Simulation summary

crystal  symmetry  theory  calculated electronic band gap [eV]
AlGaHgSe4  I-4  DFT-HSE06  2.30